Calculated properties

crystal; system; functional; remark; result
Si dangling bond back-bonded to three C atoms near the interface of SiO2 on the polar (0001) and (000-1) faces of 4H-SiC; 0.8 Å into the 4H-SiC from interface 1, the Si face, (0001), of 4H-SiC against SiO2, total charge 0, reaction: Si• + HF → Si-F + H; HISS; "one path at one site in one model; the released atom ends up bonded, not free; more than one step, with one saddle converged; not checked against measurements"; "activation barrier in the forward direction 1.38 eV; reverse barrier 3.29 eV"
regular Al-O bond near the a-Al2O3/a-InGaZnO4 interface; 0.1 Å into the amorphous InGaZnO4 from interface 1, total charge 0, reaction: Al-O + H2 → Al-H + H-O; r2SCAN; "one path at one site in one model; the bonds that change differ from those named; a doubtful saddle; no saddle lies above both ends; not checked against measurements"; "activation barrier in the forward direction 1.68 eV; reverse barrier 0.00 eV"
a Si dangling bond (backed by two N and one O) near the interface of Si4O5N2 on Si(001); 1.9 Å into the amorphous Si4O5N2 from interface 1, total charge 0, reaction: Si• + HF → Si-F + H; LC-ωPBE; "one path at one site in one model; the bonds that change differ from those named; the released atom ends up bonded, not free; may include a change elsewhere in the stack; not checked against measurements"; activation barrier in the forward direction 1.05 eV
near-interface C dangling bond backed by three Si, Al2O3 on 4H-SiC(0001); 1.0 Å into the 4H-SiC from interface 2, the C face, (000-1), of 4H-SiC against Al2O3, total charge +1, reaction: among the atoms of C-H + H in a bond of the channel, a step that breaks C-Si, C-H and Si-H and forms C-H, C-Si and O-Al; HSE06; "one path at one site in one model; a more direct path may be much lower; this method missed its lab check"; "activation barrier in the forward direction 1.05 eV; reverse barrier 0.60 eV"